First-principles data

crystal, space group, case, functional, remark, result
Cs2Al2P2S, C2/m, -, DFT (PBEsol), -, V/N 27.1 Å3/atom
TlCdInBr₆, P312, "(112̄0) face, 3.5 Å film", r2SCAN meta-GGA, -, ionization energy 7.28 eV
Cu₂HgSiSe₂Te₂, Fmm2, "(110) face, 11.8 Å film", r2SCAN meta-GGA, -, work function φ 5.43 eV
Mg₄Zn₃O₇, R3m, "Ag_Mg defect (site 3 of 4), 25% Ag", DFT (PBEsol), -, total spin moment per cell 0.962 μ_B; maximum site-projected spin moment 0.346 μ_B
Co₆HfZr₂Si₆, I4/mmm, -, AM05, doubtful: it includes the strain energy of another functional's geometry, formation enthalpy -0.90 eV/atom
Sr₅Zn₆, Cmmm, "neutral V_Zn defect (site 2 of 3), 33-atom cell", DFT (PBEsol), -, density of states within about 0.4 eV of the Fermi energy 0.858 states/eV per atom
ordered Na₀.₅Li₀.₅YF₄, Cmcm, "neutral V_F defect (next to 1 Li, 1 Na and 2 Y), 24-atom cell", DFT-LDA, -, total spin moment per cell 1 μ_B; maximum site-projected spin moment 0.358 μ_B
Ag2CuSn, P4/mmm, "Mn substituting for Cu, 1 in 8", r2SCAN meta-GGA, -, density of states within about 0.4 eV of the Fermi energy 0.287 states/eV per atom; spin polarisation of the electronic states near the Fermi level -3.53 %; total spin moment per cell 4.512 μ_B; maximum site-projected spin moment 4.117 μ_B